Task: estimate the GFN1-xTB (tight binding) result for Al4PAs3 (Amm2).
Answer: compression modulus 69 GPa

Q: What does PBE give for In4GaAs2Sb3 (No. 160)?
A: The compression modulus is 41 GPa.

Q: What does MEAM (force field) give for MnFe2Ni9 (No. 123)?
A: The compression modulus is 182 GPa.

Q: What does PBE give for Li2Na5AgO4 (No. 12)?
A: The compression modulus is 41 GPa.

Measurements on MnSnO3 (perovskite, Pnma) find a bulk modulus of 196 GPa (powder, isothermal, high-pressure phase, extrapolated to zero pressure, K' assumed 4, diamond anvil cell XRD).
Q: What does rigid-ion Morse (force field) give for LiNbO3-type MnSnO3 (remark: not the ground state)?
A: The compression modulus is 166 GPa.

Q: What does PET-MAD-S 1.6 (machine-learned potential) give for ordered PdGe0.5Si0.5 (No. 26)?
A: The compression modulus is 133 GPa.

Task: estimate the PET-OMAD-S (machine-learned potential) result for ordered W0.5Mo0.5N (No. 156).
Answer: compression modulus 272 GPa

Q: What does MACE-MPA-0 (machine-learned potential) give for TiTaGeSi3 (C2)?
A: The compression modulus is 183 GPa.

Q: What does PET-OMat-S+D3(BJ) (machine-learned potential) give for CdP2 (No. 98)?
A: The compression modulus is 48 GPa.

Q: What does PBE give for Pb3Si2GeC6 (No. 157)?
A: The compression modulus is 128 GPa.

In experiments on AlRu (Pm-3m), the bulk modulus is 208 GPa.
Q: What does PET-MAD-S 1.6 (machine-learned potential) give for B2 AlRu (Pm-3m)?
A: The compression modulus is 200 GPa.

When PbZr0.5Ti0.5O3 (alloy) is measured, the bulk modulus is 76 GPa (ceramic, sample possibly porous).
Task: estimate the PBE result for Pb2ZrTiO6 (No. 38).
Answer: compression modulus 62 GPa

Q: What does PBEsol give for TiWCr2C2 (P4mm)?
A: The compression modulus is 291 GPa.

Q: What does r2SCAN give for La4Hf3ZrO14 (No. 166)?
A: The compression modulus is 174 GPa.

Task: estimate the PBEsol result for NbWO4 (No. 65).
Answer: compression modulus 279 GPa

Q: What does MACE-MPA-0 (machine-learned potential) give for Na4SeSO8 (No. 22)?
A: The compression modulus is 38 GPa.

Q: What does MACE-MPA-0 (machine-learned potential) give for SnSi2Ge3 (No. 119)?
A: The compression modulus is 64 GPa.

Task: estimate the SevenNet-l3i5 (machine-learned potential) result for InGaAl2O6 (No. 8).
Answer: compression modulus 154 GPa

Q: What does PBEsol give for HfZr2N3 (No. 139)?
A: The compression modulus is 276 GPa.

Q: What does PET-OMAD-S (machine-learned potential) give for MgHg3Zn4S8 (No. 160)?
A: The compression modulus is 65 GPa.

Task: estimate the MACE-MPA-0 (machine-learned potential) result for ScPb2NbO6 (No. 38).
Answer: compression modulus 93 GPa

Task: estimate the PET-OMAD-S (machine-learned potential) result for PbCdTe2 (No. 166).
Answer: compression modulus 46 GPa

Q: What does PBE give for Ge2SnSiO8 (P-1)?
A: The compression modulus is 209 GPa.

Q: What does PBEsol give for Mg6SiGe2 (No. 71)?
A: The compression modulus is 55 GPa.